First-principles data

When K2O8P2Pt in No. 147 is calculated with r2SCAN, the heat of formation is -2.0 eV/atom.
When Fe5Al3 in Im-3m is calculated with r2SCAN, the ħω_p (intraband, unscreened) is 5.11 eV, the lowest bulk plasmon energy is 18.62 eV, the −ε1/ε2 at 633 nm is 0.22, the opaque-surface solar absorptance α_sol is 38 %, the visible transmittance T_vis at a film thickness of 10 nm is 34 % and the mean imaginary dielectric constant ε₂ due to interband transitions at wavelengths of 800 to 2500 nm is 32.
When Hf3N6Sc2Zr in No. 12 is calculated with r2SCAN, the resistivity × MFP, worst axis is 12.4 ×10⁻¹⁶ Ω m².
When Cs2Ni3Te4 in No. 69 is calculated with HSE06, the theoretical minimum direct energy gap is 1.71 eV, the theoretical Eg (with SOC) is 1.36 eV and the theoretical SOC-corrected minimum direct gap is 1.68 eV.